Within DFT-LDA, Cd3HgZnSe5 [Cm] (Cm order with 67% unlike pairs) (remark: doubtful: it includes the strain energy of another functional's geometry) is found to have a relative energy taking the Cm atomic ordering with 33% unlike-species pairs as zero of 0.988 meV/atom.
Hf4Se5Te3 [Cm] (50% unlike-species pairs, Cm ordering) was studied in optB88-vdW (remark: doubtful: it includes the strain energy of another functional's geometry), where its relative energy taking the Cm atomic ordering with 33% unlike-species pairs as zero equals 1.361 meV/atom.